Simulation summary

BaMgAu₂Zn in C2, No. 5 by LDA => calculated energy band gap 0.0 eV